When LaNaOSe (P4/nmm, No. 129) is calculated with SevenNet-l3i5 (machine-learned potential), the single-crystal elastic constant C44 is 22.63 GPa, the ν_H is 0.290, the longitudinal wave speed c_L in a polycrystal is 4.416 km s⁻¹, the S-wave velocity of the polycrystalline material is 2.403 km s⁻¹ and the Debye temperature from elastic constants is 287.4 K.
When chalcopyrite BeSiAs2 (I-42d) is calculated with DFT-r2SCAN, the single-crystal elastic constant C44 is 77.74 GPa, the highest Γ-point phonon frequency of the simulation cell is 554.6 1/cm, the ν_H is 0.198, the longitudinal wave speed c_L in a polycrystal is 6.431 km s⁻¹, the S-wave velocity of the polycrystalline material is 3.947 km s⁻¹ and the Debye temperature from elastic constants is 486.3 K.
We ran DFT-PBEsol on rock salt CdO and found that its single-crystal elastic constant C44 is 46.27 GPa, its ν_H is 0.351, its longitudinal wave speed c_L in a polycrystal is 5.061 km s⁻¹, its S-wave velocity of the polycrystalline material is 2.426 km s⁻¹ and its Debye temperature from elastic constants is 345.4 K. When it is measured, the Debye temperature is 255 K (NaCl structure, diffraction, divalent-ion scattering factors, X-ray Debye-Waller factors).
We ran SevenNet-l3i5 (machine-learned potential) on gold manganese sulfide (AuMnS₂) (R3̄m, No. 166) and found that its single-crystal elastic constant C44 is 23.36 GPa, its ν_H is 0.364, its longitudinal wave speed c_L in a polycrystal is 4.515 km s⁻¹, its S-wave velocity of the polycrystalline material is 2.090 km s⁻¹ and its Debye temperature from elastic constants is 268.2 K.
When Ga₂AlN₂P (P3m1, No. 156) is calculated with PET-OMAD-S (machine-learned potential), the single-crystal elastic constant C44 is 62.78 GPa, the ν_H is 0.293, the empirical Vickers hardness estimate is 9.642 GPa, the longitudinal wave speed c_L in a polycrystal is 6.915 km s⁻¹, the S-wave velocity of the polycrystalline material is 3.739 km s⁻¹ and the Debye temperature from elastic constants is 519.7 K.
We ran Stillinger-Weber (force field) on Cd₃SSeTe (P3m1, No. 156) and found that its single-crystal elastic constant C44 is 26.49 GPa, its ν_H is 0.268, its longitudinal wave speed c_L in a polycrystal is 3.948 km s⁻¹, its S-wave velocity of the polycrystalline material is 2.223 km s⁻¹ and its Debye temperature from elastic constants is 240.7 K.
When intermetallic ScPdCuSn (F4̄3m, No. 216) is calculated with DFT-HSE06, the single-crystal elastic constant C44 is 69.70 GPa and the ν_H is 0.366.
We ran PET-MAD-S 1.6 (machine-learned potential) on BaCuZnGa2 (I-4m2) and found that its single-crystal elastic constant C44 is 29.54 GPa, its ν_H is 0.294, its longitudinal wave speed c_L in a polycrystal is 3.639 km s⁻¹, its S-wave velocity of the polycrystalline material is 1.966 km s⁻¹ and its Debye temperature from elastic constants is 236.9 K.
We ran PET-OMAD-S (machine-learned potential) on lithium zinc tin sulfide (Li₂ZnSnS₄) (I4̄2m, No. 121) and found that its single-crystal elastic constant C44 is 20.64 GPa, its ν_H is 0.315, its longitudinal wave speed c_L in a polycrystal is 4.576 km s⁻¹, its S-wave velocity of the polycrystalline material is 2.380 km s⁻¹ and its Debye temperature from elastic constants is 288.6 K.
When potassium barium strontium antimonide (K₂BaSrSb₂) (P4̄m2, No. 115) is calculated with SevenNet-l3i5 (machine-learned potential), the single-crystal elastic constant C44 is 5.48 GPa, the ν_H is 0.332, the longitudinal wave speed c_L in a polycrystal is 2.866 km s⁻¹, the S-wave velocity of the polycrystalline material is 1.436 km s⁻¹ and the Debye temperature from elastic constants is 133.8 K.
When Ba3STe2 (P-3m1) is calculated with PET-OMAD-S (machine-learned potential), the single-crystal elastic constant C44 is 27.54 GPa, the ν_H is 0.267, the longitudinal wave speed c_L in a polycrystal is 3.414 km s⁻¹, the S-wave velocity of the polycrystalline material is 1.925 km s⁻¹ and the Debye temperature from elastic constants is 189.2 K.
We ran SevenNet-0 (machine-learned potential) on intermetallic TaTiRu₃Co₃ (P4mm, No. 99) and found that its single-crystal elastic constant C44 is 65.54 GPa, its ν_H is 0.404, its longitudinal wave speed c_L in a polycrystal is 5.003 km s⁻¹, its S-wave velocity of the polycrystalline material is 2.010 km s⁻¹ and its Debye temperature from elastic constants is 286.3 K.